DFT results

r2SCAN run on CsC₈ (P6/mmm, hexagonal) finished: V/N = 14.2 Å3/atom
r2SCAN run on ScTi2N3 (I4/mmm) finished: computed energy gap = 0.00 eV
r2SCAN run on V₂₄CuB₃₅ (Amm2, orthorhombic), spin polarisation off finished: V/N = 8.4 Å3/atom
r2SCAN run on ZrFe₄Si₂(130) surface (Pnnm, orthorhombic) finished: work function Φ = 4.37 eV
r2SCAN run on Mg₂SnO₄ (Pnma, orthorhombic) finished: magnetic moment = 0.00 μB per atom
HSE06 run on Li2HfCl6 (R-3) finished: computed lowest direct bandgap = 5.63 eV
r²SCAN+rVV10 run on Nb₂MoO₈ (Cmcm, orthorhombic) finished: B_0 = 150 GPa
r²SCAN+rVV10 run on SO₂F₂ (Fmm2, orthorhombic) finished: E_f = -1.67 eV per atom